Formula	Symmetry	System	Method	Remark	A_iso(¹⁷⁷Hf) [MHz]	Dipolar ¹⁷⁷Hf hyperfine coupling constant T (A∥ = a_iso + 2T) [MHz]
monoclinic HfO2	P21/c	La on Hf's site next to Sn on Hf's site, charge 0, spin 1/2, about C1 symmetry, nucleus: Hf with 7 O at 2.02 to 2.30 Å, 2.16 Å from the atom with the most spin	r2SCAN on HSE06 geometries	the isotropic part lacks core polarization	-10.6	1.06